TlYZr3S8 (thallium yttrium zirconium sulfide) [R-3m] was studied in HSE06, where its theoretical energy band gap equals 1.54 eV. Ca2FeTiO6 (calcium iron titanium oxide) [P21/c] was studied in PBE, where its mass per unit volume equals 4.30 g/cm^3, its decomposition energy (negative if stable) equals 21 meV/atom, its cohesive energy equals 5.82 eV atom⁻¹ and its total DOS at the Fermi energy equals 0.38 per eV per atom.